Computed values

Compound  Symmetry  System  Method  Remark  Result
ZrSi  Cmcm, No. 63  Si_Zr–V_Zr defect complex  PBEsol + transition-state theory with r2SCAN vibrations  the same calculation in r2SCAN missed its lab check on diffusion in compounds; a lower path may exist  log₁₀ of the defect's own diffusivity parallel to c (cm²/s, not multiplied by defect concentration) at 300 °C -26.2
surface vacancy on fcc Al(331)  -  ideal bulk-truncated surface  RPBE + transition-state theory with r2SCAN vibrations  the same calculation in r2SCAN missed its lab check on pure metals' adatoms  log10 D of the defect itself, not weighted by its concentration, in cm²/s at 300 °C along [-110] -7.0
Mo atom adsorbed on the (110) surface of bcc Mo  -  ideal bulk-truncated surface  r2SCAN + transition-state theory with r2SCAN vibrations  this method missed its lab check  log10 D of the defect itself, not weighted by its concentration, in cm²/s at 300 °C along [001] -7.9; log10 of the surface mass-transport diffusivity δD (cm³/s) at 100 °C along [001] -33.9; log10 of the surface mass-transport diffusivity δD (cm³/s) at 300 °C along [001] -25.6; log10 of the surface mass-transport diffusivity δD (cm³/s) at 400 °C along [001] -23.3
LuSi  Cmcm, No. 63  interstitial Si  RPBE + transition-state theory with r2SCAN vibrations  the same calculation in r2SCAN missed its lab check on diffusion in compounds  log10 of the defect diffusion coefficient along the b axis in cm²/s at 300 °C -12.7
TiSi2  Fddd  interstitial Ti, with a the shortest axis and c the longest  PBEsol + transition-state theory with r2SCAN vibrations  the same calculation in r2SCAN missed its lab check on diffusion in compounds  log10 of the defect diffusion coefficient along the b axis in cm²/s at 300 °C -10.1
the Si vacancy on Ni/Si-terminated δ-Ni2Si(001)  -  ideal cut, lowest-energy termination  RPBE + transition-state theory with r2SCAN vibrations  the same calculation in r2SCAN missed its lab check on pure metals' adatoms; its lowest form is Si vacancy plus Ni vacancy plus Ni adatom; a lower path may exist; a lower form of the defect may exist; may not be converged with the cell's size; this ideal face wouldn't be stable in equilibrium  base-10 logarithm of the defect diffusion coefficient (cm²/s) across [010] at 300 °C -11.6
Ta2Si  I4/mcm, No. 140  V_TaV_Si  r2SCAN + transition-state theory with r2SCAN vibrations  this method missed its lab check on diffusion in compounds  log₁₀ of the defect's own diffusivity parallel to c (cm²/s, not multiplied by defect concentration) at 300 °C -9.7
Al3Os2  I4/mmm, No. 139  V_OsV_Al  RPBE + transition-state theory with r2SCAN vibrations  the same calculation in r2SCAN missed its lab check on diffusion in compounds; a lower path may exist; uses lower magnetic states in which it wasn't relaxed; an unusually small prefactor, for which the harmonic approximation is untested  log10 of the defect diffusivity in the basal plane in cm²/s at 300 °C -16.1
TaAl3  I4/mmm, No. 139  interstitial Ta, D0₂₂ phase  PBEsol + transition-state theory with r2SCAN vibrations  the same calculation in r2SCAN missed its lab check on diffusion in compounds; its lowest form is Ta on Al's site plus Al interstitial  log10 of the defect diffusivity in the basal plane in cm²/s at 300 °C -21.2
YAl3  P63/mmc, No. 194  V_AlV_Y  RPBE + transition-state theory with r2SCAN vibrations  the same calculation in r2SCAN missed its lab check on diffusion in compounds; a lower path may exist  log10 of the defect diffusivity in the basal plane in cm²/s at 300 °C -20.4
lone iridium atom adsorbed on the (100) plane of its own fcc crystal (Ir)  -  ideal bulk-truncated surface  r2SCAN + transition-state theory with r2SCAN vibrations  this method missed its lab check; uses lower magnetic states in which it wasn't relaxed  log10 of the single-defect diffusivity in cm² s⁻¹ at 300 °C -7.3; log10[δ_s D_s (cm³/s)] at T = 100 °C -26.4; log10[δ_s D_s (cm³/s)] at T = 300 °C -20.6; log10[δ_s D_s (cm³/s)] at T = 400 °C -19.0
Ru adatom on RuAl(111) (CsCl-type, Al-terminated)  -  most stable termination, unreconstructed  r2SCAN + transition-state theory with r2SCAN vibrations  this method missed its lab check on pure metals' adatoms; uses lower magnetic states in which it wasn't relaxed; this ideal face wouldn't be stable in equilibrium  log10 of the single-defect diffusivity in cm² s⁻¹ at 300 °C -12.4; lg(δD) for surface mass transport, δD in cm³/s, T = 100 °C, stoichiometric crystal -31.0; lg(δD) for surface mass transport, δD in cm³/s, T = 300 °C, stoichiometric crystal -24.2; lg(δD) for surface mass transport, δD in cm³/s, T = 400 °C, stoichiometric crystal -22.3
the Si vacancy on Ni/Si-terminated fluorite NiSi2(110)  -  ideal cut  PBEsol + transition-state theory with r2SCAN vibrations  the same calculation in r2SCAN missed its lab check on pure metals' adatoms; this ideal face wouldn't be stable in equilibrium  log10 D of the defect itself, not weighted by its concentration, in cm²/s at 300 °C along [-110] -10.6
Rh2Si  Pnma  Rh on Si's site paired with one Si vacancy  r2SCAN + transition-state theory with r2SCAN vibrations  this method missed its lab check on diffusion in compounds; a lower path may exist  log10 of the defect diffusion coefficient along the b axis in cm²/s at 300 °C -24.0
Al3Zr4  P6/mmm, No. 191  interstitial Al  PBEsol + transition-state theory with r2SCAN vibrations  the same calculation in r2SCAN missed its lab check on diffusion in compounds; a lower path may exist  log10 of the defect diffusivity in the basal plane in cm²/s at 300 °C -4.6
Pd-site vacancy at the Pd/Si-terminated surface of the Fe2P-type Pd2Si(11-21) slab  -  lowest-energy displacement pattern found for the top atoms in the termination's own unit cell  RPBE + transition-state theory with r2SCAN vibrations  the same calculation in r2SCAN missed its lab check on pure metals' adatoms; the vibrations may not be converged with the k-points; the crystal distorts easily, so it may depend on the cell; may be far off, as the crystal is nearly unstable; the path runs obliquely to this direction  log10 D of the defect itself, not weighted by its concentration, in cm²/s at 300 °C along [11-2] -9.9; log₁₀ δD (surface mass transport, cm³/s, 100 °C, along [11-2], stoichiometric) -29.5; log₁₀ δD (surface mass transport, cm³/s, 300 °C, along [11-2], stoichiometric) -22.6; log₁₀ δD (surface mass transport, cm³/s, 400 °C, along [11-2], stoichiometric) -20.7
Al adatom on Ru2Al3(001) (Os2Al3 prototype, Al-terminated)  -  most stable termination, unreconstructed  r2SCAN + transition-state theory with r2SCAN vibrations  this method missed its lab check on pure metals' adatoms; uses lower magnetic states in which it wasn't relaxed  log10 of the single-defect diffusivity in cm² s⁻¹ at 300 °C -5.3; lg(δD) for surface mass transport, δD in cm³/s, T = 100 °C, stoichiometric crystal -40.5; lg(δD) for surface mass transport, δD in cm³/s, T = 300 °C, stoichiometric crystal -29.6; lg(δD) for surface mass transport, δD in cm³/s, T = 400 °C, stoichiometric crystal -26.5
Al-site vacancy at the Al/Rh-terminated surface of the CsCl-type RhAl(110) slab  -  ideal bulk-truncated surface  r2SCAN + transition-state theory with r2SCAN vibrations  this method missed its lab check on pure metals' adatoms; a lower path may exist  base-10 logarithm of the defect diffusion coefficient (cm²/s) across [001] at 300 °C -21.3; log10 [δ_sD_s (cm³/s)] across [001], 100 °C, stoichiometric compound -64.3; log10 [δ_sD_s (cm³/s)] across [001], 300 °C, stoichiometric compound -45.0; log10 [δ_sD_s (cm³/s)] across [001], 400 °C, stoichiometric compound -39.6
Al3Zr  Pm-3m  Al-Zr divacancy  PBEsol + transition-state theory with r2SCAN vibrations  the same calculation in r2SCAN missed its lab check on diffusion in compounds; a lower path may exist  base-10 logarithm of the defect diffusivity in cm²/s at 300 °C -21.4
LaSi2  I41/amd, No. 141  interstitial Si  RPBE + transition-state theory with r2SCAN vibrations  the same calculation in r2SCAN missed its lab check on diffusion in compounds; a lower path may exist  log₁₀ of the defect's own diffusivity parallel to c (cm²/s, not multiplied by defect concentration) at 300 °C -7.6
Hf2Si  I4/mcm, No. 140  interstitial Si  RPBE + transition-state theory with r2SCAN vibrations  the same calculation in r2SCAN missed its lab check on diffusion in compounds  log₁₀ of the defect's own diffusivity parallel to c (cm²/s, not multiplied by defect concentration) at 300 °C -6.6
the Si adatom on Hf/Si-terminated FeB-type HfSi(110)  -  ideal cut  PBEsol + transition-state theory with r2SCAN vibrations  the same calculation in r2SCAN missed its lab check on pure metals' adatoms; another, rearranged cut of this plane is lower; this ideal face wouldn't be stable in equilibrium  base-10 logarithm of the defect diffusion coefficient (cm²/s) across [001] at 300 °C -14.4
TaSi2  P6222, No. 180  Ta_Si–V_Si defect complex  PBEsol + transition-state theory with r2SCAN vibrations  the same calculation in r2SCAN missed its lab check on diffusion in compounds  log10 of the defect diffusivity in the basal plane in cm²/s at 300 °C -22.2
Al2Cu  I4/mcm, No. 140  Al-site vacancy  RPBE + transition-state theory with r2SCAN vibrations  the same calculation in r2SCAN missed its lab check on diffusion in compounds  log10 of the defect diffusivity in the basal plane in cm²/s at 300 °C -6.9